DFT results

Calculations on Ga4TeSe3 (No. 186) with r2SCAN+rVV10 shifted to the HSE06 gap yield a refractive index at 589 nm (across c) of 3.04 and a refractive index at 589 nm (along c) of 2.95.
Calculations on Ca2Pt3Sb (No. 166) with r²SCAN yield a field gradient Vzz (Ca) of -0.65 ×10²¹ V/m², a field gradient's asymmetry (Ca) of 0.00, a quadrupole coupling size (Ca) of 0.645 MHz, a highest NQR line (Ca) of 0.138 MHz, a field gradient Vzz (Sb) of 10.8 ×10²¹ V/m² and a field gradient's asymmetry (Sb) of 0.00.
Calculations on La3Cu4Ge2 (No. 12) with r²SCAN yield a bulk modulus of 78 GPa.
With r²SCAN, we obtain for CsK2IrH6 (Fm-3m) a volume of 17 Å³ per atom.
With r²SCAN, we obtain for Ta4Ir5Al (No. 47) a mean Bader charge (Ta) of 1.36 e, a mean Bader charge (Ir) of -1.48 e and a mean Bader charge (Al) of 1.96 e.
Calculations on Ag2In5 (No. 139) with r²SCAN yield a states at the Fermi level per eV per atom of its element (Ag 4d) of 0.041, a states at the Fermi level per eV per atom of its element (In 5s) of 0.14 and a states at the Fermi level per eV per atom of its element (In 5p) of 0.30.
With r2SCAN+rVV10, we obtain for Sn2SbSe (No. 123) a unscreened plasma energy of free electrons of 5.38 eV, a least unscreened plasma energy over polarisations of 5.20 eV, a lowest plasmon of 15.24 eV, a plasmonic quality −ε1/ε2 at 633 nm of 0.58, a sunlight absorbed by an opaque piece of 30 % and a daylight through a 10 nm film of 13 %.
With r²SCAN, we obtain for L12 erbium trialuminide a mean Bader charge (Er) of 1.12 e and a mean Bader charge (Al) of -0.37 e.
Calculations on La2ScPt4Al3 (P-4m2) with r²SCAN yield a mean Bader charge (La) of 1.60 e, a mean Bader charge (Sc) of 1.52 e, a mean Bader charge (Pt) of -2.45 e and a mean Bader charge (Al) of 1.70 e.
Calculations on cupric tungstate (No. 2) with r2SCAN+U yield a mean Bader basin volume (Cu) of 11.4 Å³, a mean Bader basin volume (W) of 9.2 Å³ and a mean Bader basin volume (O) of 15.1 Å³.
Calculations on Fe3Ir2 (No. 12) with r²SCAN yield an elastic constant (C44) of 152 GPa, an elastic constant (C55) of 88.8 GPa, an elastic constant (C66) of 156 GPa, an elastic constant (C15) of 56.2 GPa, an elastic constant (C25) of -18.4 GPa and an elastic constant (C35) of -27.7 GPa.
With r²SCAN, we obtain for YMg2As2 (No. 164) an interband ε2 (0.5 eV) of 0.25, an interband ε2 (0.75 eV) of 1.5, an interband ε2 (1 eV) of 3.4, an interband ε2 (1.25 eV) of 9.4, an interband ε2 (1.5 eV) of 4.0 and an interband ε2 (2 eV) of 2.9.
With r²SCAN, we obtain for Ba5Ag2Au (No. 15) a resistivity times mean free path along worst axis of 69.6 ×10⁻¹⁶ Ω m².
Calculations on SrRh6Sn3Sb (P-6m2) with r²SCAN yield a states at Fermi level with spin-orbit coupling of 0.36 per eV per atom.
With r²SCAN, we obtain for TaCuZn2 (P4mm) a permittivity at 633 nm (ε1) of 3.1 and a permittivity at 633 nm (ε2) of 13.
With r²SCAN, we obtain for ScCo2B2C (I4/mmm) a resistivity times mean free path along worst axis of 48.7 ×10⁻¹⁶ Ω m².
With HSE06, we obtain for SrHfBi2 (R-3m) a theoretical band gap of 0.0 eV.
Calculations on Sr2SnGeSe5 (Cmc21) with r2SCAN+rVV10 yield a shear modulus of 20.4 GPa, a Young's modulus of 52.4 GPa, a Poisson ratio of 0.28, a density of 5.15 g/cm³, a hydrostatic bulk modulus of 38.5 GPa and a universal anisotropy index of 0.80.
With r²SCAN, we obtain for SrZn3In (No. 107) a mean interband ε2 from 800 to 2500 nm of 28.
With r²SCAN, we obtain for LaNiP (No. 109) a states at the Fermi level of 0.48 per eV per atom.
Calculations on Ti2IrPt (P4/mmm) with r²SCAN yield an interband ε2 (3 eV) of 18 and an interband ε2 (5 eV) of 12.
Calculations on Mn2Si2O7 (No. 12) with r2SCAN+U (remark: elastically unstable) yield a density of 3.78 g/cm³.
With r²SCAN, we obtain for MgRu6Ga5 (No. 71) a states at the Fermi level per eV per atom of its element (Ru 4d) of 1.38, a states at the Fermi level per eV per atom of its element (Ga 4s) of 0.014 and a states at the Fermi level per eV per atom of its element (Ga 4p) of 0.15.
Calculations on Ti4CrRu3 (No. 123) with r²SCAN yield an electrons per atom (filled shells, Ti 3d) of 2.8, a band centre from the Fermi level (filled shells, Ti 3d) of -2.24 eV, an electrons per atom (filled shells, Cr 3d) of 5.1, a band centre from the Fermi level (filled shells, Cr 3d) of -1.60 eV, an electrons per atom (filled shells, Ru 4d) of 7.4 and a band centre from the Fermi level (filled shells, Ru 4d) of -2.83 eV.
With r²SCAN, we obtain for Nb3Mo2Rh (No. 65) a mean Bader basin volume (Nb) of 14.5 Å³, a mean Bader basin volume (Mo) of 17.8 Å³ and a mean Bader basin volume (Rh) of 19.5 Å³.
With r2SCAN+rVV10, we obtain for SrAg2SiTe4 (No. 23) a volume of 30 Å³ per atom.
With r²SCAN, we obtain for MgHgO2 (C2/c) a gap slope with pressure of 19.1 meV/GPa, a theoretical gap slope with log volume of -1.86 eV, a theoretical least direct gap slope with log volume of -3.28 eV and a hydrostatic bulk modulus of 97.6 GPa.
Calculations on Ca2Mg3Pt2Ga (No. 8) with r²SCAN yield a field gradient Vzz (Ga) of 3.65 ×10²¹ V/m², a field gradient's asymmetry (Ga) of 0.78, a quadrupole coupling size (Ga) of 15.1 MHz and a highest NQR line (Ga) of 8.28 MHz.
Calculations on Rh6BSb2 (No. 12) with r²SCAN yield an electrons per atom (filled shells, Rh 4d) of 8.4, a band centre from the Fermi level (filled shells, Rh 4d) of -2.85 eV, an electrons per atom (filled shells, B 2p) of 2.3, a band centre from the Fermi level (filled shells, B 2p) of -5.31 eV, an electrons per atom (filled shells, Sb 5s) of 1.5 and a band centre from the Fermi level (filled shells, Sb 5s) of -10.75 eV.
Calculations on Na4SeS (No. 141) with r2SCAN+rVV10 yield a mean Bader basin volume (Na) of 10.3 Å³, a mean Bader basin volume (Se) of 54.2 Å³ and a mean Bader basin volume (S) of 49.0 Å³.
With r²SCAN, we obtain for Heusler LiAg2In (No. 225) an interband ε2 (0.5 eV) of 17, an interband ε2 (0.75 eV) of 26, an interband ε2 (1 eV) of 13, an interband ε2 (1.25 eV) of 5.2, an interband ε2 (1.5 eV) of 2.8 and an interband ε2 (2 eV) of 1.5.
With r²SCAN, we obtain for LaYRu2Si2 (P4mm) (remark: metallic, and in good metals electrons carry most of the heat) an electronic thermal conductivity by Wiedemann Franz at 300 K of 9.3 W/(m K), a bulk over shear modulus of 1.71, a longitudinal sound speed of 4.82 km/s, a transverse sound speed of 2.76 km/s, a mean sound speed of 3.07 km/s, a Debye temperature of 334 K and a minimum lattice thermal conductivity of 0.77 W/(m K).